{"formula": "titanium at the Σ11 [1-10](332) symmetrical tilt grain boundary in body-centered cubic molybdenum", "case": "substituting for Mo, 4.3 solute atoms per nm²", "xc": "PBEsol + Landauer transport", "remark": "the same calculation in r2SCAN missed its lab check on pure metals' clean boundaries; the solute hardly binds there; the solute's site lies off the boundary plane; may not be converged", "ΔγGB (specific resistance change from the clean GB) [fΩ m²]": -0.031, "area-normalized resistance [fΩ m²]": 0.855, "⟨R⟩, average electron reflection probability [%]": 51.6, "area-normalised Landauer conductance, G/A [×10¹⁵ S/m²]": 0.6033}